Task: estimate the r2SCAN meta-GGA result for rhombohedral InGeTe (space group #166).
Answer: density 5.41 g/cm³, energy above competing phases 40 meV/atom, cohesive energy 3.13 eV/atom and states at Fermi level 0.01 per eV per atom

Task: estimate the r2SCAN meta-GGA result for orthorhombic YW15C16 (space group #42).
Answer: density 14.76 g/cm³, energy above competing phases 148 meV/atom, cohesive energy 7.73 eV/atom and states at Fermi level 0.26 per eV per atom

Task: estimate the r2SCAN meta-GGA result for orthorhombic Fe5Pd (space group #65).
Answer: density 8.52 g/cm³, energy above competing phases 29 meV/atom, cohesive energy 4.59 eV/atom and states at Fermi level 0.58 per eV per atom

Q: What does r2SCAN+rVV10 give for brownmillerite-type C2A?
A: The density is 3.53 g/cm³, the energy above competing phases is -3 meV/atom and the cohesive energy is 6.27 eV/atom.
When it is measured, the density is 3480 kg/m³ (orthorhombic, prepared at 2500 MPa, X-ray density).

Q: What does r2SCAN meta-GGA give for hexagonal SmIr3B2 (space group #191)?
A: The density is 15.29 g/cm³, the energy above competing phases is 20 meV/atom and the states at Fermi level is 0.29 per eV per atom.

Task: estimate the r2SCAN+rVV10 result for orthorhombic Zr4CuO2 (space group #63).
Answer: density 7.27 g/cm³, energy above competing phases 50 meV/atom, cohesive energy 6.56 eV/atom and states at Fermi level 0.44 per eV per atom

Q: What does r2SCAN meta-GGA give for RbMg(CO3)F (space group P-62m)?
A: The density is 3.40 g/cm³, the energy above competing phases is -12 meV/atom and the cohesive energy is 5.23 eV/atom.

Task: estimate the r2SCAN+rVV10 result for orthorhombic Sc3InS6 (space group #43).
Answer: density 3.42 g/cm³, energy above competing phases 35 meV/atom and cohesive energy 5.19 eV/atom